Computed values

amorphous InGaZnO$_{4}$, O atom (bonded to 1 In, 1 Ga and 1 Zn; 3.71 Å from the defect) at interstitial H (charge +1; as a hydroxyl; nearest metals Ga at 2.3 Å, Zn at 2.4 Å, Zn at 2.6 Å, In at 2.8 Å and In at 2.8 Å) by LAK on r2SCAN geometries (remark: such values missed their lab check; a learned potential made the glass; includes a lasting rearrangement of the glass) -> quadrupole coupling C_Q of ¹⁷O 5.23 MHz
α-cristobalite SiO$_{2}$(101) (Si-H coverage 4.9 nm⁻²), aniline adsorbed, 1.63 nm² cell by ωB97M-V//r2SCAN+rVV10 (remark: not checked against measurements) -> molecular adsorption energy (negative if bound) -0.51 eV